Computed values

With HSE06, we obtain for a CsAsH$_2$(010) slab (Cm) (8.9 Å thick film) a calculated VBM–CBM gap of 2.40 eV. Calculations on a Zn$_2$HgTe$_3$(100) slab (I$\bar{4}$m2) (8.8 Å thick film) with PBEsol yield a calculated VBM–CBM gap of 1.23 eV. With r2SCAN-L, we obtain for RuNbTa$_2$ (Fm$\bar{3}$m) a calculated VBM–CBM gap of 0.00 eV. Calculations on Pd$_2$Ti$_2$ZrHf (I4/mmm) with MS-B86bl yield a calculated VBM–CBM gap of 0.00 eV. Calculations on a Ga$_2$Zn$_3$Ag$_2$(100) slab (C2/m) (13.0 Å thick film) with r2SCAN yield a calculated VBM–CBM gap of 0.00 eV. Calculations on Fe$_2$La$_3$B$_2$N$_3$ (I4/mmm) with HSE06 yield a calculated VBM–CBM gap of 0.00 eV. Calculations on AgSc$_3$Mg$_4$ (P4/mmm) with HISS yield a calculated VBM–CBM gap of 0.00 eV. With vdW-DF3-opt1, we obtain for a PbZr$_2$C MAX phase(11$\bar{2}$0) slab (8.4 Å thick film) a calculated VBM–CBM gap of 0.00 eV.